Pt3Si2 (Cmcm, no. 63); PET-OMat-S (machine-learned potential); shear modulus (VRH average): 71.08 GPa; E_VRH: 190.9 GPa; maximum phonon frequency at Γ (simulation cell): 375.2 1/cm; ν_VRH: 0.343; longitudinal sound speed in the polycrystalline material: 4.613 km s⁻¹; polycrystalline transverse sound velocity: 2.254 km s⁻¹
Sb2GaP2As (Cm, no. 8), ultrathin sheet, number of layers: 1; PBE+D3(BJ); cleaving energy: 0.47 J/m^2